| formula | system | theory | remark | result |
|---|---|---|---|---|
| reaction TiCpCl3* + Si* → TiCpCl2* + SiCl* on Si/Ti-terminated C54-TiSi2(131) (axes a < b < c) | - | rev-vdW-DF2 | the barrier may be too low, as DFT didn't follow the whole path | Ti-Cl bond length in the transition state (breaking bond) 3.85 Å; Cl-Si bond length in the transition state (forming bond) 2.70 Å; ν‡ (magnitude of the imaginary frequency, fixed slab) 49 cm⁻¹; net adsorbate charge at the transition state from Bader analysis -0.73 e; change in forward activation energy on including zero-point energy 0.00 eV |
| reaction TiCl4* → TiCl3* + Cl* on Al-terminated γ-TiAl(110) precovered with 17.5 Al per nm² | 1.37 nm² surface supercell | rev-vdW-DF2 | DFT didn't follow the whole path | Ti-Cl bond length in the transition state (breaking bond) 2.41 Å; ν‡ (magnitude of the imaginary frequency, fixed slab) 32 cm⁻¹; net adsorbate charge at the transition state from Bader analysis -1.13 e; change in forward activation energy on including zero-point energy -0.01 eV |
| the reaction Ti(CH3)Cl3* → Ti(CH3)Cl2* + Cl* on Al-terminated Al3Ti(110) | - | rev-vdW-DF2 | - | Ti-Cl bond length in the transition state (breaking bond) 4.32 Å; ν‡ (magnitude of the imaginary frequency, fixed slab) 26 cm⁻¹; net adsorbate charge at the transition state from Bader analysis -1.80 e; change in forward activation energy on including zero-point energy -0.03 eV |